First-principles data

We ran DD-r2SCAN on a Cu-for-Ga substitution (Cu<sub>Ga</sub>) in hexagonal GaN (total spin moment of 2 μB in the 0 charge state and 1 μB in the -1 charge state) (remark: from an extrapolated curve; such barriers missed their lab check, and real ones can be far lower) and found that its classical capture barrier from the configuration-coordinate curves (electron capture at charge 0) is 2.02 eV and its classical capture barrier from the configuration-coordinate curves (hole capture at charge -1) is 0.44 eV.
When Rh in an interstitial position (Rh<sub>i</sub>) in beta-Si<sub>3</sub>N<sub>4</sub> (total spin moment of 2 μB in the +1 charge state and 1 μB in the 0 charge state) is calculated with HSE (remark: from an extrapolated curve; such barriers missed their lab check, and real ones can be far lower), the classical capture barrier from the configuration-coordinate curves (electron capture at charge +1) is 1.31 eV.